Computed values

Compound & Case & Theory & Remark & Tilt of the tails from the surface normal [degrees] \\
\hline
clean (10$\bar{1}$0) facet of AlN & ordered monolayer of the carboxylic acid C13H10O2 (R-COOH → RCOO* + H*, R = biphenyl-4-yl, H* on a surface anion), surface density 3.24 molecules per nm², 1 in each cell & rev-vdW-DF2 & this kind of calculation missed its lab check; such tilts were far too large & 45 \\
clean alpha-Al$_{2}$O$_{3}$ (0001) & ordered monolayer of the carboxylic acid C12H25NO2 (R-COOH → RCOO* + H*, R = 11-aminoundecyl, H* on a surface anion), surface density 5.11 molecules per nm², 1 in each cell & rev-vdW-DF2 & this kind of calculation missed its lab check; such tilts were far too large & 31 \\
clean Ir(111) & ordered monolayer of the alcohol C10H5F17O (R-OH → RO* + ½ H2, R = 1H,1H,2H,2H-perfluorodecyl), surface density 2.62 molecules per nm², 1 in each cell & rev-vdW-DF2 & this kind of calculation missed its lab check; such tilts were far too large & 48 \\
(0001)-oriented β-Si$_{3}$N$_{4}$ functionalized with OH (6.0 nm⁻²) and NH (6.0 nm⁻²) & ordered monolayer of the silanetriol C6H7F9O3Si (O-H* + R-Si(OH)3 → O-Si(OH)2R* + H2O, R = 1H,1H,2H,2H-perfluorohexyl), surface density 2 molecules per nm², 1 in each cell & rev-vdW-DF2 & this kind of calculation missed its lab check; such tilts were far too large; the silanes aren't cross-linked & 62 \\